Crystal & Symmetry & Theory & Sizes of spin moments (with spin-orbit coupling, Pu) [μB] & Net spin moment (with spin-orbit coupling) [μB per formula unit] \\
\hline
Li3Pu3SnS8 & R-3m & DFT-r2SCAN & 4.50 & 14.45 \\